DFT results

[rev-vdW-DF2//r²SCAN+rVV10] ClF₃ on AlN(0001) where each top Al atom carries either NH₂ (three in four) or NH₃ (one in four), coverage 1.00 per nm², reacted: split into F2Cl (unbound) and F (on H), 1 Cl-F bond opened (remark: not checked against measurements; the slab has an unscreened polarization field; other products may be lower): reactive adsorption energy E_ads vs. gas-phase adsorbate (more negative = stronger binding) = -3.53 eV
[rev-vdW-DF2//r²SCAN+rVV10] HCOOH adsorbate on a fluorinated wurtzite-type ZnO(101̄0) slab, 11.9 F atoms/nm², coverage 0.75 per nm², reacted: split into CHO2 (on Zn) and H (on O), 1 O-H bond opened (remark: not checked against measurements; the surface is metastable, as it has a lower form; other products may be lower): reactive adsorption energy E_ads vs. gas-phase adsorbate (more negative = stronger binding) = -0.93 eV
[rev-vdW-DF2] ZrCp(NMe2)3 adsorbed on TiN(111), with a full layer of O in the places of the next N, and H on one O in three, coverage 0.62 per nm², reacted: ZrC11H24N3 (with H from the surface, unbound) (remark: not checked against measurements; an idealized termination; other products may be lower): reactive adsorption energy E_ads vs. gas-phase adsorbate (more negative = stronger binding) = -1.73 eV
[rev-vdW-DF2] F₂ on H-covered Ru(0001) (θ_H = 1 ML, fcc hollows), coverage 0.99 per nm², reacted: split into HF (with H from the surface, unbound) and F (on Ru), 1 F-F bond opened (remark: not checked against measurements): reactive adsorption energy E_ads vs. gas-phase adsorbate (more negative = stronger binding) = -5.28 eV
[vdW-DF2] Hf(MeCp)2Me(OMe) adsorbed on W(110), with half a layer of O in threefold hollows (2×1), coverage 0.59 per nm², reacted: split into HfC13H17O (on O) and CH3 (on W), 1 Hf-C bond opened (remark: not checked against measurements; other products may be lower): reactive adsorption energy E_ads vs. gas-phase adsorbate (more negative = stronger binding) = -1.33 eV
[RPBE-D3//r²SCAN+rVV10] ZnEt2 adsorbed on bare Cu2O(111), coverage 0.81 per nm², reacted: split into ZnC2H5 (on Cu and O) and C2H5O (with O from the surface, unbound), 1 Zn-C bond opened (remark: not checked against measurements; other products may be lower): reactive adsorption energy E_ads vs. gas-phase adsorbate (more negative = stronger binding) = -2.66 eV
[vdW-DF2] BI₃ on the bare copper (111) surface, coverage 1.14 per nm², reacted: split into BI (on Cu) and 2 × I (on Cu), 2 B-I bonds opened (remark: the same calculation in r2SCAN+rVV10 missed its lab check; other products may be lower): reactive adsorption energy E_ads vs. gas-phase adsorbate (more negative = stronger binding) = -1.89 eV
[rev-vdW-DF2] H2O2 adsorbed on Mo(110), with half a layer of O in threefold hollows (2×1), coverage 0.89 per nm², reacted: split into 2 × OH (on Mo), 1 O-O bond opened (remark: not checked against measurements; other products may be lower): reactive adsorption energy E_ads vs. gas-phase adsorbate (more negative = stronger binding) = -5.90 eV
[r²SCAN+rVV10] H₂S on clean Ta-terminated θ-TaN(0001), coverage 1.12 per nm², reacted: split into S (on Ta) and 2 × H (on Ta), 2 S-H bonds opened (remark: this method missed its lab check; the surface is metastable, as it has a lower form; other products may be lower): reactive adsorption energy E_ads vs. gas-phase adsorbate (more negative = stronger binding) = -6.86 eV
[RPBE-D3//r²SCAN+rVV10] AlMe2Cl adsorbed on bare amorphous Al2O3, coverage 0.90 per nm², reacted: split into AlC2H6 (on Al and O) and Cl (on Al), 1 Al-Cl bond opened (remark: not checked against measurements; one small patch, and a learned potential made the glass; counts from the monomer, though the vapour can be largely dimers; other products may be lower): reactive adsorption energy E_ads vs. gas-phase adsorbate (more negative = stronger binding) = -2.75 eV
[rev-vdW-DF2//r²SCAN+rVV10] CF₂ on CH₃-passivated amorphous SiO₂ with 4.1 Si-bound CH₃ groups per square nanometre, coverage 0.69 per nm², reacted: CHF2 (with H from the surface, on C) (remark: not checked against measurements; one small patch, and a learned potential made the glass; other products may be lower): reactive adsorption energy E_ads vs. gas-phase adsorbate (more negative = stronger binding) = -2.65 eV
[RPBE-D3//r²SCAN+rVV10] TiBr₄ adsorbate on a bare silicon (100) substrate, p(2×2) buckled-dimer surface, coverage 0.85 per nm², reacted: split into TiBr3 (on Si) and Br (on Si), 1 Br-Ti bond opened (remark: the same calculation in r2SCAN+rVV10 missed its lab check; other products may be lower): reactive adsorption energy E_ads vs. gas-phase adsorbate (more negative = stronger binding) = -2.06 eV